Relaxed structures from a DFT study of Gd on Ge's site in Ge4Se3S (P-1)

They can include metastable forms and reference structures, such as a clean host or a free molecule. Learned potentials proposed many of the starting structures, and made any amorphous part.

A periodic cell (GdGe31S8Se24, charge +1), relaxed in r2SCAN+rVV10 with forces of up to 0.18 eV/Å left:
64
Lattice="-11.7588 0.0165 -0.0215 3.5389 -2.9523 -10.8487 -3.7098 -11.5476 0.0072" pbc="T T T"
Gd -11.431 -13.685 -10.009
Ge -5.884 -13.39 -9.551
Ge -7.024 -7.595 -9.581
Ge -1.089 -7.687 -9.507
Ge -3.419 -10.577 -9.436
Ge -9.275 -10.495 -9.427
Ge -4.561 -4.764 -9.381
Ge 1.291 -4.842 -9.426
Se -2.504 -13.873 -9.314
Se 0.003 -10.908 -9.277
Se -8.449 -13.767 -9.171
Se -5.95 -10.882 -9.218
Se -3.583 -8.051 -9.213
Se -9.481 -7.974 -9.226
Se -1.222 -5.164 -9.217
Se -7.098 -5.034 -9.141
S -2.936 -10.974 -7.088
Se -6.541 -7.938 -7.067
Se -7.657 -2.173 -7.071
Se -1.735 -2.211 -7.066
S -8.882 -10.857 -7.032
Se -0.647 -8.031 -7.015
S -10.033 -5.105 -7.044
S -4.109 -5.143 -7.032
Ge -2.881 -13.391 -6.837
Ge -12.303 -10.579 -6.824
Ge -6.493 -10.481 -6.733
Ge -4.029 -7.567 -6.727
Ge -9.909 -7.525 -6.71
Ge -1.716 -4.75 -6.737
Ge -8.884 -13.267 -6.628
Ge -7.664 -4.67 -6.603
Ge 0.433 -3.968 -4.17
Ge -8.973 -1.162 -4.224
Ge -3.17 -1.171 -4.15
Ge -10.183 -9.739 -4.149
Ge -4.359 -9.712 -4.073
Ge -7.885 -6.962 -4.116
Ge -2.034 -6.889 -4.136
Ge -5.448 -4.01 -4.126
Se -4.329 -12.276 -3.867
Se -10.19 -12.28 -3.821
S -1.96 -9.332 -3.788
Se -11.275 -6.477 -3.836
Se -5.38 -6.546 -3.778
S -8.942 -3.558 -3.824
S -3.073 -3.577 -3.799
S -7.808 -9.369 -3.732
Se -11.873 -3.544 -1.662
Se -4.825 -9.398 -1.551
Se -10.773 -9.33 -1.641
Se -2.44 -6.451 -1.623
Se -8.34 -6.443 -1.627
Se -5.977 -3.607 -1.637
Se -9.453 -0.654 -1.644
Se -3.542 -0.728 -1.631
Ge -13.231 -9.651 -1.527
Ge -0.216 -1.101 -1.465
Ge -8.493 -3.915 -1.428
Ge -2.643 -3.921 -1.407
Ge -7.371 -9.757 -1.333
Ge -10.831 -6.789 -1.321
Ge -6.047 -1.094 -1.305
Ge -4.915 -6.83 -1.239

A periodic cell (GdGe31S8Se24, charge +1), relaxed in r2SCAN+rVV10 with forces of up to 0.16 eV/Å left:
64
Lattice="-11.7588 0.0165 -0.0215 3.5389 -2.9523 -10.8487 -3.7098 -11.5476 0.0072" pbc="T T T"
Ge -11.85 -13.324 -9.691
Ge -5.902 -13.408 -9.48
Ge -9.416 -10.491 -9.538
Ge -6.974 -7.601 -9.545
Ge 1.336 -4.777 -9.461
Ge -1.029 -7.722 -9.445
Ge -4.535 -4.78 -9.411
Se -2.56 -13.787 -9.261
Ge -3.417 -10.629 -9.275
Se -9.474 -7.961 -9.266
Se -8.401 -13.786 -9.236
Se -0.14 -10.86 -9.189
Se -3.531 -8.087 -9.191
Se -1.168 -5.171 -9.221
Se -7.055 -5.077 -9.181
Se -5.982 -10.891 -9.119
S -9.036 -10.853 -7.107
S -4.078 -5.158 -7.054
S -9.983 -5.071 -7.094
Se -7.675 -2.103 -7.139
Se -6.531 -7.941 -7.027
Se -1.779 -2.253 -7.003
S -2.998 -11.013 -6.903
Se -0.551 -7.982 -6.932
Ge -8.874 -13.278 -6.765
Ge -6.577 -10.45 -6.663
Ge -4.006 -7.568 -6.733
Ge -9.838 -7.478 -6.742
Ge -1.689 -4.786 -6.742
Ge -7.638 -4.672 -6.691
Ge 0.737 -1.869 -6.725
Gd -12.016 -10.774 -6.263
Ge -4.253 -9.891 -4.357
Ge -1.896 -7.007 -4.334
Ge -5.438 -3.971 -4.174
Ge -3.11 -1.225 -4.201
Ge -7.897 -6.84 -4.133
Ge 0.389 -3.973 -4.145
Ge -10.209 -9.57 -4.013
S -1.828 -9.487 -3.958
Ge -9.135 -1.179 -4.018
Se -10.286 -12.177 -3.917
Se -5.384 -6.492 -3.854
Se -4.293 -12.381 -3.833
S -7.879 -9.274 -3.814
Se -11.196 -6.499 -3.849
S -3.061 -3.615 -3.815
S -8.978 -3.518 -3.822
Se -4.818 -9.404 -1.793
Se -2.421 -6.551 -1.749
Se -11.864 -3.607 -1.654
Se -5.985 -3.531 -1.683
Se -3.574 -0.677 -1.703
Se -10.757 -9.305 -1.607
Se -8.326 -6.399 -1.62
Se -9.464 -0.678 -1.605
Ge -13.3 -9.661 -1.543
Ge -7.318 -9.696 -1.428
Ge -4.901 -6.895 -1.365
Ge -2.613 -4.03 -1.434
Ge -8.485 -3.881 -1.417
Ge -6.055 -1.028 -1.351
Ge -10.829 -6.747 -1.318
Ge -0.233 -1.094 -1.298

A periodic cell (GdGe31S8Se24, charge +1), relaxed in r2SCAN+rVV10 with forces of up to 0.19 eV/Å left:
64
Lattice="-11.7588 0.0165 -0.0215 3.5389 -2.9523 -10.8487 -3.7098 -11.5476 0.0072" pbc="T T T"
Ge -1.108 -7.674 -9.551
Ge -5.948 -13.402 -9.545
Ge -3.484 -10.529 -9.503
Ge -6.976 -7.584 -9.536
Ge -11.735 -13.453 -9.446
Ge -9.265 -10.543 -9.441
Ge 1.348 -4.87 -9.419
Ge -4.567 -4.746 -9.418
Se -2.492 -13.852 -9.234
Se -5.981 -10.878 -9.201
Se -0.053 -10.922 -9.238
Se -9.466 -8.014 -9.235
Se -3.601 -8.02 -9.238
Se -1.176 -5.165 -9.211
Se -8.429 -13.759 -9.14
Se -7.082 -5.065 -9.145
S -2.982 -10.953 -7.087
S -10.01 -5.142 -7.056
S -4.087 -5.14 -7.052
S -8.885 -10.845 -7.047
Se -0.649 -8.032 -7.012
Se -6.538 -7.948 -7.025
Se -1.719 -2.226 -7.021
Ge -0.588 -10.507 -6.855
Se -7.679 -2.15 -6.916
Ge -2.973 -13.388 -6.839
Ge -6.492 -10.472 -6.698
Ge -9.874 -7.565 -6.719
Ge -4.023 -7.555 -6.724
Ge -1.711 -4.78 -6.72
Ge -8.846 -13.235 -6.606
Ge -7.654 -4.733 -6.613
Gd -12.986 -12.389 -4.502
Ge -1.948 -7.037 -4.201
Ge -3.111 -1.203 -4.156
Ge -4.306 -9.786 -4.092
Ge -10.16 -9.674 -4.13
Ge -7.906 -6.901 -4.131
Ge 0.375 -4.024 -4.131
Ge -5.468 -3.948 -4.137
Se -10.14 -12.192 -3.917
Se -5.396 -6.487 -3.856
S -9.039 -3.564 -3.902
Se -4.219 -12.323 -3.779
S -7.788 -9.313 -3.805
Se -11.248 -6.546 -3.838
S -3.076 -3.593 -3.808
S -1.89 -9.528 -3.748
Se -2.454 -6.521 -1.698
Se -6.017 -3.547 -1.672
Se -3.516 -0.7 -1.67
Se -10.702 -9.367 -1.611
Se -4.844 -9.366 -1.632
Se -8.347 -6.413 -1.647
Se -11.848 -3.622 -1.631
Se -9.372 -0.726 -1.604
Ge -8.556 -3.853 -1.535
Ge -7.364 -9.705 -1.443
Ge -4.949 -6.832 -1.371
Ge -2.604 -3.986 -1.432
Ge -6.049 -1.023 -1.419
Ge -13.198 -9.766 -1.329
Ge -10.829 -6.836 -1.316
Ge -0.099 -1.124 -1.229

A periodic cell (GdGe31S8Se24, charge +1), relaxed in r2SCAN+rVV10 with forces of up to 0.21 eV/Å left:
64
Lattice="-11.7588 0.0165 -0.0215 3.5389 -2.9523 -10.8487 -3.7098 -11.5476 0.0072" pbc="T T T"
Ge -1.108 -7.685 -9.551
Ge -11.745 -13.455 -9.461
Ge -5.959 -13.405 -9.542
Ge -6.985 -7.568 -9.544
Ge -3.468 -10.559 -9.449
Ge -9.268 -10.528 -9.449
Ge 1.332 -4.878 -9.428
Ge -4.594 -4.734 -9.42
Se -2.505 -13.856 -9.244
Se -5.97 -10.887 -9.182
Se -0.055 -10.918 -9.249
Se -9.473 -7.997 -9.237
Se -3.593 -8.048 -9.224
Se -1.192 -5.175 -9.223
Se -8.442 -13.75 -9.134
Se -7.104 -5.055 -9.132
S -10.038 -5.131 -7.056
S -4.099 -5.142 -7.057
S -2.95 -10.986 -7.026
S -8.898 -10.83 -7.05
Se -0.652 -8.034 -7.011
Se -6.547 -7.939 -7.029
Se -1.73 -2.244 -7.023
Ge -0.539 -10.507 -6.854
Se -7.704 -2.132 -6.924
Ge 0.73 -1.895 -6.849
Ge -6.504 -10.458 -6.686
Ge -9.885 -7.555 -6.715
Ge -4.036 -7.55 -6.719
Ge -1.722 -4.795 -6.732
Ge -8.871 -13.218 -6.591
Ge -7.69 -4.71 -6.585
Gd -13.014 -12.371 -4.535
Ge -1.952 -7.044 -4.212
Ge -3.12 -1.202 -4.154
Ge -4.311 -9.794 -4.104
Ge -10.176 -9.67 -4.136
Ge -7.92 -6.889 -4.128
Ge 0.371 -4.035 -4.143
Ge -5.476 -3.941 -4.136
Se -10.164 -12.188 -3.932
Se -5.405 -6.479 -3.861
S -9.047 -3.557 -3.925
Se -4.233 -12.327 -3.772
S -7.801 -9.303 -3.816
Se -11.253 -6.554 -3.839
S -3.086 -3.59 -3.808
S -1.896 -9.527 -3.747
Se -2.458 -6.517 -1.708
Se -6.033 -3.535 -1.677
Se -3.539 -0.684 -1.677
Se -10.706 -9.368 -1.611
Se -4.857 -9.362 -1.646
Se -8.353 -6.407 -1.645
Ge -8.57 -3.845 -1.55
Se -11.852 -3.631 -1.636
Se -9.384 -0.728 -1.626
Ge -7.38 -9.69 -1.456
Ge -4.952 -6.829 -1.378
Ge -2.606 -3.987 -1.431
Ge -6.071 -1.01 -1.43
Ge -13.202 -9.77 -1.325
Ge -10.833 -6.837 -1.317
Ge -0.102 -1.135 -1.221

A periodic cell (GdGe71S18Se54, charge +1), relaxed in r2SCAN+rVV10:
144
Lattice="7.2487 8.5952 -10.8559 7.1351 8.7137 10.8612 10.3895 -8.62 10.8881" pbc="T T T"
S 5.466 6.375 -7.039
Ge 7.827 6.762 -6.622
Ge 10.358 9.803 -6.628
Ge 7.552 4.611 -4.108
Ge 13.431 4.625 -4.104
Ge 10.022 7.601 -4.13
Se 4.194 4.99 -3.839
Se 10.076 5.046 -3.843
S 12.412 7.977 -3.793
Se 9.451 7.983 -1.671
Se 4.723 2.142 -1.617
Se 10.594 2.166 -1.623
Se 7.121 5.077 -1.634
Se 12.988 5.075 -1.612
Se 11.933 10.841 -1.627
Ge 6.916 7.648 -1.532
Ge 2.203 1.825 -1.412
Ge 8.08 1.787 -1.432
Ge 13.936 1.844 -1.423
Ge 12.837 7.623 -1.423
Ge 9.393 10.52 -1.415
Ge 11.813 13.38 -1.412
Ge 4.626 4.678 -1.338
Ge 10.474 4.706 -1.341
Ge 11.934 1.051 1.347
Ge 10.86 6.829 1.35
Ge 16.734 6.833 1.347
Ge 6.03 1.057 1.374
Ge 8.493 3.917 1.432
Ge 14.338 3.942 1.372
Ge 13.297 9.689 1.44
Ge 15.65 12.632 1.381
Ge 17.843 1.021 1.462
Se 15.322 0.649 1.644
Se 11.834 3.586 1.643
Se 17.752 3.572 1.649
Se 8.354 6.457 1.625
Se 14.224 6.47 1.635
Se 10.774 9.359 1.635
Se 13.145 12.235 1.649
Se 3.519 0.705 1.713
Se 9.441 0.671 1.654
Se 5.965 3.591 1.652
Se 16.657 9.349 1.679
Se 15.538 15.166 1.732
S 4.146 -2.22 3.837
S 10.032 -2.23 3.829
S 14.813 3.546 3.781
S 3.062 3.607 3.814
S 8.939 3.561 3.808
Se 5.402 6.51 3.85
S 7.859 9.327 3.799
S 13.723 9.322 3.815
Se 6.472 0.72 3.875
Se 12.368 0.692 3.88
Se 11.27 6.483 3.858
Se 17.166 6.458 3.876
Se 10.168 12.243 3.851
Se 16.058 12.252 3.884
Se 18.18 0.736 3.996
Ge 14.816 1.104 4.023
Ge 17.207 3.98 4.027
Ge 8.986 1.142 4.139
Ge 11.322 3.939 4.14
Ge 5.46 3.966 4.145
Ge 7.931 6.907 4.118
Ge 13.788 6.898 4.135
Ge 10.241 9.692 4.128
Ge 12.683 12.652 4.146
Ge 12.417 -1.9 4.16
Ge 6.529 -1.837 4.16
Ge 16.1 9.711 4.164
Ge 18.59 12.663 4.155
Gd 16.591 2.05 6.388
Ge 8.645 -1.02 6.745
Ge 11.006 1.729 6.718
Ge 5.127 1.812 6.74
Ge 15.869 7.498 6.708
Ge 18.261 10.532 6.749
Ge 12.069 -4.019 6.78
Ge 14.491 -1.09 6.764
Ge 13.5 4.726 6.788
Ge 7.612 4.77 6.754
Ge 19.417 4.808 6.773
Ge 9.933 7.561 6.756
Ge 12.387 10.507 6.751
Se 8.707 -3.568 7.02
S 16.835 -0.658 7.001
Se 7.668 2.213 7.01
Se 19.407 2.291 6.983
Se 6.585 7.991 7.024
Se 12.457 7.956 7.021
Se 18.349 7.975 7.029
S 11.041 -0.665 7.075
Se 13.604 2.176 7.074
S 15.917 4.975 7.09
S 9.999 5.137 7.069
S 21.793 5.16 7.108
S 14.771 10.891 7.068
S 20.643 10.914 7.076
Se 8.123 -0.663 9.235
Se 10.605 2.216 9.215
Se 7.091 5.114 9.248
Se 15.392 7.949 9.199
Se 9.213 -6.434 9.259
Se 11.619 -3.545 9.266
Se 14.008 -0.715 9.268
Se 16.488 2.183 9.257
Se 12.972 5.082 9.256
Se 18.857 5.11 9.268
Se 9.498 8.001 9.256
Se 21.238 8.017 9.273
Ge 10.438 4.757 9.435
Ge 9.108 -3.901 9.514
Ge 11.479 -1.003 9.459
Ge 8.081 1.871 9.508
Ge 16.349 4.694 9.521
Ge 6.991 7.645 9.523
Ge 12.881 7.619 9.521
Ge 18.728 7.639 9.546
Ge 14.009 1.812 9.629
Ge 15.389 -1.786 12.228
Ge 14.288 3.993 12.24
Ge 20.164 3.965 12.227
Ge 13.063 -4.687 12.321
Ge 11.939 1.08 12.324
Ge 17.814 1.069 12.311
Ge 16.718 6.836 12.321
Ge 22.598 6.784 12.331
Ge 10.812 6.883 12.344
Se 12.877 -2.152 12.514
Se 15.286 0.745 12.523
Se 11.78 3.62 12.515
Se 17.658 3.611 12.517
Se 14.194 6.526 12.528
Se 20.074 6.502 12.525
S 12.377 0.71 14.69
Se 14.693 3.651 14.739
Ge 12.48 -1.709 15.013
Ge 14.765 1.102 15.017
Ge 17.219 4.054 15.012
Ge 14.458 -1.023 17.641
Ge 16.9 1.918 17.635
S 19.281 2.281 17.968

A periodic cell (GdGe31S8Se24, charge +1), relaxed in HSE06:
64
Lattice="-11.7588 0.0165 -0.0215 3.5389 -2.9523 -10.8487 -3.7098 -11.5476 0.0072" pbc="T T T"
Ge -5.944 -13.397 -9.538
Ge -3.492 -10.524 -9.504
Ge -1.111 -7.665 -9.547
Ge -6.979 -7.582 -9.534
Ge -11.74 -13.438 -9.443
Ge -9.271 -10.535 -9.439
Ge 1.346 -4.862 -9.419
Ge -4.568 -4.741 -9.423
Se -2.488 -13.845 -9.229
Se -5.99 -10.876 -9.204
Se -0.058 -10.912 -9.231
Se -9.466 -8.007 -9.229
Se -3.601 -8.014 -9.235
Se -1.174 -5.154 -9.207
Se -7.084 -5.06 -9.151
Se -8.423 -13.757 -9.137
S -2.992 -10.948 -7.099
S -8.883 -10.847 -7.056
S -10.013 -5.151 -7.067
S -4.081 -5.139 -7.066
Se -0.661 -8.028 -7.011
Se -6.55 -7.946 -7.026
Se -1.73 -2.229 -7.014
Ge -2.997 -13.369 -6.853
Ge -0.609 -10.495 -6.859
Se -7.686 -2.151 -6.915
Ge -6.497 -10.47 -6.709
Ge -9.881 -7.564 -6.718
Ge -4.034 -7.545 -6.73
Ge -1.709 -4.786 -6.723
Ge -8.852 -13.23 -6.62
Ge -7.659 -4.736 -6.637
Gd -12.961 -12.4 -4.473
Ge -1.941 -7.046 -4.182
Ge -4.305 -9.785 -4.081
Ge -10.152 -9.684 -4.116
Ge -7.899 -6.905 -4.118
Ge -5.461 -3.954 -4.13
Ge 0.395 -4.024 -4.123
Ge -3.105 -1.206 -4.147
Se -10.12 -12.2 -3.927
Se -5.389 -6.491 -3.855
S -9.028 -3.57 -3.905
Se -4.205 -12.318 -3.78
S -7.787 -9.308 -3.794
Se -11.242 -6.543 -3.838
S -3.075 -3.59 -3.796
S -1.898 -9.524 -3.74
Se -2.454 -6.52 -1.695
Se -6.018 -3.554 -1.676
Se -3.508 -0.704 -1.665
Se -10.706 -9.379 -1.61
Se -4.841 -9.377 -1.623
Se -8.349 -6.426 -1.64
Se -11.848 -3.622 -1.636
Se -9.372 -0.73 -1.608
Ge -8.555 -3.868 -1.546
Ge -7.361 -9.712 -1.444
Ge -4.945 -6.844 -1.375
Ge -2.602 -3.983 -1.43
Ge -6.043 -1.03 -1.433
Ge -13.203 -9.774 -1.338
Ge -10.828 -6.848 -1.324
Ge -0.094 -1.122 -1.243

A periodic cell (GdGe31S8Se24, net moment 1 μB), relaxed in HSE06 with forces of up to 0.13 eV/Å left:
64
Lattice="-11.7588 0.0165 -0.0215 3.5389 -2.9523 -10.8487 -3.7098 -11.5476 0.0072" pbc="T T T"
Ge -5.938 -13.398 -9.554
Ge -1.115 -7.67 -9.557
Ge -11.738 -13.441 -9.453
Ge -9.275 -10.531 -9.457
Ge -3.502 -10.518 -9.522
Ge -6.982 -7.584 -9.545
Ge 1.347 -4.863 -9.433
Ge -4.573 -4.744 -9.424
Se -2.489 -13.841 -9.228
Se -6 -10.874 -9.209
Se -0.062 -10.914 -9.228
Se -9.47 -7.997 -9.226
Se -3.608 -8.007 -9.24
Se -1.175 -5.16 -9.218
Se -8.416 -13.755 -9.149
Se -7.094 -5.061 -9.15
S -3 -10.931 -7.106
S -8.884 -10.845 -7.062
S -10.022 -5.135 -7.063
S -4.081 -5.132 -7.061
Se -0.667 -8.022 -7.008
Se -6.552 -7.942 -7.026
Se -1.736 -2.23 -7.01
Ge -0.619 -10.492 -6.851
Se -7.687 -2.142 -6.914
Ge -2.997 -13.36 -6.843
Ge -6.495 -10.473 -6.703
Ge -9.885 -7.556 -6.703
Ge -4.037 -7.546 -6.724
Ge -1.703 -4.787 -6.718
Ge -8.848 -13.225 -6.614
Ge -7.668 -4.735 -6.633
Gd -12.953 -12.409 -4.483
Ge -1.943 -7.047 -4.196
Ge -3.114 -1.209 -4.151
Ge -4.29 -9.792 -4.094
Ge -10.157 -9.687 -4.13
Ge -7.895 -6.902 -4.126
Ge -5.451 -3.952 -4.133
Ge 0.391 -4.03 -4.127
Se -10.1 -12.204 -3.924
Se -5.382 -6.496 -3.863
S -9.036 -3.579 -3.897
Se -4.194 -12.329 -3.789
S -7.795 -9.301 -3.791
Se -11.244 -6.56 -3.846
S -3.069 -3.6 -3.793
S -1.89 -9.541 -3.741
Se -2.443 -6.525 -1.69
Se -6.02 -3.551 -1.676
Se -3.503 -0.703 -1.659
Se -10.699 -9.377 -1.611
Se -4.85 -9.373 -1.631
Se -8.342 -6.429 -1.633
Se -11.854 -3.619 -1.631
Se -9.361 -0.745 -1.593
Ge -8.56 -3.865 -1.527
Ge -7.369 -9.708 -1.428
Ge -4.938 -6.842 -1.371
Ge -2.607 -3.988 -1.409
Ge -6.034 -1.023 -1.414
Ge -13.192 -9.779 -1.319
Ge -10.823 -6.846 -1.316
Ge -0.093 -1.122 -1.24

A periodic cell (GdGe31S8Se24, charge +1), relaxed in DD-RSH-CAM:
64
Lattice="-11.7588 0.0165 -0.0215 3.5389 -2.9523 -10.8487 -3.7098 -11.5476 0.0072" pbc="T T T"
Ge -5.948 -13.399 -9.552
Ge -1.112 -7.663 -9.559
Ge -11.74 -13.44 -9.455
Ge -3.489 -10.527 -9.51
Ge -6.981 -7.583 -9.546
Ge -9.266 -10.538 -9.444
Ge 1.349 -4.867 -9.424
Ge -4.565 -4.744 -9.427
Se -2.492 -13.847 -9.237
Se -5.99 -10.875 -9.204
Se -0.058 -10.91 -9.241
Se -9.47 -8.007 -9.229
Se -3.604 -8.014 -9.234
Se -1.176 -5.151 -9.208
Se -7.086 -5.059 -9.151
Se -8.43 -13.757 -9.137
S -2.99 -10.95 -7.096
S -8.884 -10.846 -7.052
S -10.014 -5.149 -7.063
S -4.083 -5.138 -7.061
Se -0.665 -8.022 -7.012
Se -6.552 -7.943 -7.026
Se -1.737 -2.226 -7.016
Ge -2.999 -13.374 -6.854
Ge -0.604 -10.491 -6.862
Se -7.689 -2.147 -6.916
Ge -6.498 -10.47 -6.699
Ge -9.881 -7.562 -6.707
Ge -4.034 -7.544 -6.719
Ge -1.711 -4.785 -6.713
Ge -8.853 -13.229 -6.607
Ge -7.661 -4.734 -6.624
Gd -12.961 -12.397 -4.473
Ge -1.941 -7.047 -4.197
Ge -3.107 -1.206 -4.158
Ge -4.307 -9.785 -4.089
Ge -10.152 -9.686 -4.125
Ge -7.9 -6.904 -4.129
Ge -5.46 -3.954 -4.138
Ge 0.399 -4.025 -4.132
Se -10.113 -12.206 -3.924
Se -5.386 -6.494 -3.856
S -9.021 -3.574 -3.907
Se -4.206 -12.32 -3.776
S -7.786 -9.308 -3.799
Se -11.238 -6.547 -3.837
S -3.074 -3.591 -3.8
S -1.9 -9.524 -3.739
Se -2.452 -6.519 -1.697
Se -6.015 -3.557 -1.672
Se -3.504 -0.704 -1.663
Se -10.705 -9.38 -1.609
Se -4.842 -9.377 -1.623
Se -8.345 -6.427 -1.639
Se -11.846 -3.624 -1.634
Se -9.369 -0.73 -1.598
Ge -8.556 -3.866 -1.541
Ge -7.364 -9.709 -1.441
Ge -4.946 -6.842 -1.366
Ge -2.604 -3.98 -1.425
Ge -6.039 -1.03 -1.421
Ge -13.206 -9.77 -1.33
Ge -10.827 -6.847 -1.312
Ge -0.094 -1.122 -1.228

A periodic cell (GdGe31S8Se24, net moment 1 μB), relaxed in DD-RSH-CAM with forces of up to 0.12 eV/Å left:
64
Lattice="-11.7588 0.0165 -0.0215 3.5389 -2.9523 -10.8487 -3.7098 -11.5476 0.0072" pbc="T T T"
Ge -5.943 -13.398 -9.567
Ge -1.115 -7.666 -9.569
Ge -6.983 -7.584 -9.557
Ge -11.739 -13.443 -9.463
Ge -9.27 -10.533 -9.463
Ge -3.5 -10.521 -9.528
Ge 1.351 -4.868 -9.438
Ge -4.571 -4.746 -9.428
Se -2.494 -13.843 -9.236
Se -6.001 -10.872 -9.207
Se -0.062 -10.911 -9.239
Se -9.473 -7.996 -9.225
Se -3.61 -8.008 -9.238
Se -1.176 -5.155 -9.219
Se -8.423 -13.754 -9.148
Se -7.097 -5.059 -9.148
S -2.997 -10.933 -7.103
S -8.885 -10.843 -7.059
S -10.024 -5.132 -7.058
S -4.083 -5.131 -7.056
Se -0.67 -8.018 -7.009
Se -6.555 -7.94 -7.026
Se -1.741 -2.228 -7.011
Ge -0.612 -10.49 -6.853
Se -7.689 -2.139 -6.915
Ge -2.998 -13.365 -6.844
Ge -6.496 -10.473 -6.692
Ge -9.884 -7.553 -6.691
Ge -4.037 -7.544 -6.713
Ge -1.704 -4.785 -6.708
Ge -8.849 -13.223 -6.6
Ge -7.671 -4.733 -6.618
Gd -12.952 -12.405 -4.485
Ge -1.943 -7.049 -4.211
Ge -3.115 -1.211 -4.162
Ge -4.292 -9.792 -4.103
Ge -10.159 -9.689 -4.141
Ge -7.896 -6.902 -4.136
Ge -5.45 -3.951 -4.141
Ge 0.395 -4.032 -4.137
Se -10.093 -12.212 -3.921
Se -5.379 -6.498 -3.865
S -9.03 -3.582 -3.901
Se -4.195 -12.331 -3.783
S -7.795 -9.302 -3.797
Se -11.241 -6.563 -3.844
S -3.067 -3.602 -3.797
S -1.893 -9.541 -3.741
Se -2.44 -6.524 -1.693
Se -6.017 -3.555 -1.673
Se -3.5 -0.703 -1.659
Se -10.698 -9.379 -1.61
Se -4.85 -9.373 -1.63
Se -8.337 -6.43 -1.631
Se -11.85 -3.621 -1.629
Se -9.36 -0.748 -1.588
Ge -8.56 -3.865 -1.526
Ge -7.373 -9.705 -1.425
Ge -4.937 -6.841 -1.363
Ge -2.607 -3.986 -1.405
Ge -6.032 -1.024 -1.402
Ge -13.195 -9.777 -1.312
Ge -10.821 -6.845 -1.303
Ge -0.094 -1.123 -1.223
